Simulation summary

The v_C–P_C complex in 4H-silicon carbide (P6_3mc) (4H polytype, charge 0, spin 1/2, on the hexagonal site of C and the quasi-cubic site of C, about Cs symmetry, nucleus: Si with 4 C at 1.88 to 1.89 Å, 3.11 Å from the atom with the most spin, mean of 2 alike) was studied in r2SCAN on HSE06 geometries (remark: this charge is never the stable one), where its net spin on the atom (in its Voronoi cell) equals 0.006 electrons.
The P_Si–C_Si complex in alpha-quartz silica (P3_221) (charge 0, spin 1/2, about C1 symmetry, nucleus: P with 4 O at 1.45 to 1.58 Å, part of the defect, 4.01 Å from the atom with the most spin) was studied in r2SCAN on HSE06 geometries (remark: this charge is never the stable one), where its net spin on the atom (in its Voronoi cell) equals 0.000 electrons.
Interstitial Ti in diamond cubic Si (Fd-3m) (charge +1, spin 3/2, about Td symmetry, nucleus: Si with 4 Si at 2.36 Å, 6.1 Å from the atom with the most spin, mean of 24 alike) was studied in DD-PBE0 on HSE06 geometries, where its net spin on the atom (in its Voronoi cell) equals 0.008 electrons.
The v_N–O_N complex in aluminum nitride (charge -1, spin 1/2, about Cs symmetry, nucleus: Al with 4 N at 1.86 to 1.90 Å, 5.2 Å from the atom with the most spin, mean of 2 alike) was studied in r2SCAN on HSE06 geometries, where its net spin on the atom (in its Voronoi cell) equals 0.010 electrons.